DFT results

- NiSb2O4 (space group #135): r2SCAN net moment 0.00 μB per atom
- SrEu(CO3)2 (space group Pm): r2SCAN (remark: the magnetic order is undecided) net moment 0.70 μB per atom
- CdI2-type titanium ditelluride: r2SCAN+rVV10 net moment 0.00 μB per atom
- TbAu2Cd (space group #225): r2SCAN (remark: 4f moments left out) net moment 0.00 μB per atom
- SrCu3 (space group #189): r2SCAN net moment 0.00 μB per atom
- CaAu5 (space group #216): r2SCAN net moment 0.00 μB per atom
- Zr3Cu4Ge2 (space group #189): PBE net moment 0.00 μB per atom
- pyrite-type platinum diarsenide: r2SCAN+rVV10 net moment 0.00 μB per atom
- Ag2LaO4 (space group #88): PBE net moment 0.10 μB per atom
- LiCo2F6 (space group #149): r2SCAN+U net moment 0.11 μB per atom
- PaCl4F (space group #9): r2SCAN+rVV10 net moment 0.00 μB per atom
- BaLaMgTaO6 (space group #82): r2SCAN net moment 0.00 μB per atom
- LuZnGaO4 (space group R3m): HSE06 net moment 0.00 μB per atom
- RbTlBi2S4 (space group R-3m): r2SCAN+rVV10 net moment 0.00 μB per atom
- HfMoSi (space group #189): PBE net moment 0.00 μB per atom
- Lu2IrPt (space group Fm-3m): PBE net moment 0.00 μB per atom
- CrOsO4 (space group #30): r2SCAN net moment 0.00 μB per atom
- Eu2GaO4 (space group #139): r2SCAN net moment 1.86 μB per atom
- Tl4Cu2Fe4O9 (space group Cm): r2SCAN net moment 0.00 μB per atom
- Li2ZnSiSe4 (space group #31): HSEsol net moment 0.00 μB per atom
- ThSbS (space group #62): r2SCAN net moment 0.00 μB per atom
- U2OsIr5 (space group #123): r2SCAN net moment 0.00 μB per atom
- Sr2NiTeO6 (space group I4/m): r2SCAN net moment 0.00 μB per atom
- Mg4TiGe3O12 (space group #1): HSE06 net moment 0.00 μB per atom
- TlSrO2Cl (space group C2/m): r2SCAN net moment 0.00 μB per atom
- Fr2MnF5 (space group #36): r2SCAN+U+rVV10 (remark: the magnetic order is undecided) net moment 0.50 μB per atom
- RbCu2TaTe4 (space group #40): r2SCAN+rVV10 net moment 0.00 μB per atom
- Cs2CoSiO4 (space group Cmc21): PBE net moment 0.00 μB per atom
- CaC2O5 (space group #43): r2SCAN net moment 0.00 μB per atom
- Ta4Ni2C (space group #227): r2SCAN net moment 0.00 μB per atom
- strontium selenogallate (SrGa2Se4) (space group #82): rev-vdW-DF2 net moment 0.00 μB per atom
- LiMn2TaO6 (space group P312): r2SCAN net moment 0.20 μB per atom